DFT results

CuMgAs in P4/nmm, #129 by DFT (r2SCAN) → density 5.15 g/cm³, cohesive energy 3.14 eV/atom, states at Fermi level 0.464 per eV per atom